additional He atom in a-Ta2N, averaged over structural models by r²SCAN on a learned potential's geometries (remark: a learned potential made the glass; too high, as those sites weren't relaxed in DFT) => median site energy of the other sites relative to the most stable site 2.56 eV